Simulation summary

Task: estimate the LDA result for BaSrCo4O6 (C2/m, no. 12) (remark: doubtful: it includes the strain energy of another functional's geometry).
Answer: energy relative to the composition-weighted average of SrCo2O3 and BaCo2O3 in their Cmmm forms 16.18 meV/atom